First-principles data

Crystal & Space group & Method & Magnetic moment per atom [Bohr magnetons per atom] \\
\hline
Sc$_2$AuAgO$_4$ & P$\bar{6}$m2 & HSE06 & 0.0 \\
RhLiSi$_2$O$_6$ & C2/c & r2SCAN & 0.0 \\
Ir2Ga2Al & Immm & r2SCAN & 0.0 \\
Ga$_2$CaTe$_4$ & Cccm & r2SCAN+rVV10 & 0.0 \\
PtSbTe$_4$ & P2/m & r2SCAN+rVV10 & 0.0 \\
KRbO & F$\bar{4}$3m & r2SCAN & 0.0 \\
CaSb$_2$O$_4$ & P4$_2$/mbc & HSE06 & 0.0 \\
Pt$_3$La$_3$Ba$_2$ & P6$_3$/mcm & r2SCAN+rVV10 & 0.0 \\
B6Sb & R-3m & r2SCAN & 0.0 \\
Th4Ge3Bi & Cmcm & r2SCAN+rVV10 & 0.0 \\
ZnHf$_3$O & Cmcm & r2SCAN & 0.0 \\
CdZnP4 & Pc & r2SCAN & 0.0 \\